DFT results

compound & symmetry & functional & remark & net moment [μB per atom] \\
\hline
NbTeF2 & P4/mmm & r²SCAN+rVV10 & - & 0.00 \\
Cs$_2$O$_4$Ru & Pnma & r2SCAN & - & 0.00 \\
BaTe$_5$W$_2$ & P$\bar{1}$ & r2SCAN & - & 0.00 \\
MgMnO$_4$Sc & Cm & r²SCAN+U & the magnetic order is undecided & 0.19 \\